linear response in r2SCAN gives A15 Nb<sub>3</sub>Te a total EPC strength of 0.62. DFT-r2SCAN predicts that ordered CuSe<sub>0.75</sub>S<sub>0.25</sub> (space group P-43m) has a volume of 19.4 A^3/atom. DFT-r2SCAN gives Lu2Mo3O12 (space group Pbcn) a ΔH<sub>f</sub> of -2.70 eV/atom. Boltzmann equation in r2SCAN predicts that ZnSrNa<sub>2</sub>Sb<sub>2</sub> (space group Pmc2<sub>1</sub>) (temperature: 300) has an average lattice thermal conductivity at 300 K from the Boltzmann transport equation with r2SCAN of 0.58 W m⁻¹ K⁻¹. r2SCAN+rVV10 gives β-ZnC<sub>2</sub>O<sub>4</sub> (remark: without LO-TO splitting) a top zone-centre optical mode of 1633 cm^-1. r2SCAN+rVV10 with independent particles and r2SCAN+rVV10's gap gives GaNaK<sub>2</sub>P<sub>2</sub> (space group Ibam) an independent-particle electronic dielectric constant of 6.65 and a polarization-dependent absorption edge shift of 0.19 eV. DFT-r2SCAN gives γ′-Fe<sub>4</sub>N (space group Pm-3m) a smallest principal plasma frequency of 3.20 eV, a max. eigenvalue of the ω<sub>p</sub> tensor of 3.20 eV, a square root of the Fermi-surface average of v_F² of 3.03 10⁵ m/s, a ρλ product of 17.2 10⁻¹⁶ Ω m², a best-axis ρλ product of 17.2 10⁻¹⁶ Ω m² and a resistivity scaling figure of merit ρ<sub>0</sub> × λ (worst axis) of 17.2 10⁻¹⁶ Ω m². r2SCAN+rVV10 predicts that Ag<sub>2</sub>CsPS<sub>4</sub> (space group Ama2) has a volume of 24.5 A^3/atom. In the lab, W2B (I4/mcm) shows a superconducting temperature of 3.1 K. anisotropic Eliashberg theory in PBEsol predicts that W<sub>2</sub>B (space group Cmcm) has a critical temperature within the anisotropic Migdal–Eliashberg formalism of 2.2 K. DFT-r2SCAN gives CuSrN (space group P4<sub>2</sub>/mmc) (temperature: 300, doping: 20) an n-type N<sub>v</sub>*K* at 300 K and a carrier density of 10²⁰ cm⁻³ of 0.7, a N<sub>v</sub>*K* for holes (p = 10²⁰ cm⁻³, T = 300 K) of 2.4, a p-type power factor anisotropy at 300 K (best-axis peak over worst-axis value at the same doping) of 7.3 and a dual-sign Seebeck coefficient at 300 K of 0 μV/K. a learned potential, quasi-harmonic to first order, on a structure that the potential relaxed and DFT didn't predicts that Ni<sub>6</sub>Co<sub>6</sub>LaB<sub>6</sub> (space group R-3m) has an α<sub>c</sub> (300 K, MLIP) of 7.1 ppm/°C. DFT-r2SCAN predicts that AlGeVO<sub>6</sub> (space group C2) has a volume of 18.0 A^3/atom. DFT-PBEsol predicts that GaCaLi (space group Pnma) (wavelength: 350, thickness: 10) has a smallest principal plasma frequency ħω_p of 3.43 eV, a ratio of the second-largest to the largest principal plasma energy of 0.99, a reflectance at 350 nm of 38 %, a negative of the ratio of the real to the imaginary part of the permittivity at 350 nm of 0.34, a L* colour parameter of 86 and an a* (redness/greenness) of -1. DD-r2SCANH with spin-orbit coupling gives Dion–Jacobson Nb<sub>3</sub>Ba<sub>2</sub>CsO<sub>10</sub> an E<sub>g</sub>^dir − E<sub>g</sub> (DD-r2SCANH) of 0.38 eV. DFT-HSE06 gives Cs2NiI6 (space group I4/mmm) a calculated energy band gap of 0.93 eV. a learned potential, harmonic, on a structure that the potential relaxed and DFT didn't predicts that NaBa3SbO6 (space group R-3c) (element: Sb) has a frequency of the softest zone-centre optic mode with a machine-learning interatomic potential (negative when imaginary) of 84 cm^-1, a ML-potential frequency of the top Gamma-point phonon excluding the LO shift of 623 cm^-1, a minimum phonon frequency over cell-doubling q-points with a machine-learned interatomic potential (negative values denote imaginary frequencies) of 62 cm^-1, a wavenumber of the largest imaginary mode from a machine-learned force field (written as negative, 0 if absent) of 0 cm^-1, a MLIP maximum phonon frequency of 635 cm^-1 and an average vibrational frequency calculated with a machine-learned force field of 278 cm^-1. Measurements on NbYO4 (β-fergusonite, C2/c) find a density of 5.57 g/cm³ (calculated from cell). DFT-r2SCAN gives NbYO<sub>4</sub> (space group I4<sub>1</sub>/amd) a density ρ of 4.67 g/cm3, a signed distance to the hull of all other phases (positive above) of 121 meV atom⁻¹ and a cohesive energy (E<sub>coh</sub>) of 6.99 eV/atom. DFT-PBEsol predicts that tetragonal LaC<sub>2</sub> (space group I4/mmm) has a 300 K nanowire resistivity for a square cross section 8 nm on a side of 20.9 micro-ohm cm. DFT-HSE06 gives TaMgCsO<sub>4</sub> (space group Pna2<sub>1</sub>) a calculated minimum direct band gap of 5.82 eV. r2SCAN+rVV10 predicts that MoTeO<sub>5</sub> (space group C2) has a volume of 13.2 A^3/atom. DFT-HSE06 gives NaMoO3(OH)·H2O (space group P21) a calculated minimum direct band gap of 3.78 eV. DFT-HSE06 predicts that Cs2Na2ZrTe4 (space group C222) has a calculated energy band gap of 2.51 eV. r2SCAN+rVV10 gives K2PdI4 (space group P4/mmm) a static dielectric constant κ of 5.6. DFT-r2SCAN gives NiLuGe<sub>3</sub> (space group Cmmm) a degree of current spin polarization (negative when minority-spin dominated) of 0.0 %, a smallest principal plasma frequency of 2.60 eV, a max. eigenvalue of the ω<sub>p</sub> tensor of 5.02 eV, a ρλ product of 20.7 10⁻¹⁶ Ω m², a best-axis ρλ product of 15.3 10⁻¹⁶ Ω m² and a resistivity scaling figure of merit ρ<sub>0</sub> × λ (worst axis) of 52.4 10⁻¹⁶ Ω m².